Computed values

At the vdW-DF2 level, V9Ir (space group C2/m) (remark: doubtful: it includes the strain energy of another functional's geometry) shows a formation enthalpy of -0.14 eV per atom.